First-principles data

hybrid DFT (HSE06) gives NaCaCoH6 (F-43m, cubic) a calculated E_g (direct) of 4.496 eV.
DFT (LDA) predicts that tetragonal perovskite BaTiO3 (-1.2% uniaxial strain along [110]) has a calculated E_g (direct) of 2.102 eV. Experiment gives unstrained BaTiO3 (P4mm) a smallest direct gap of 3.05 eV (298 K, optical absorption).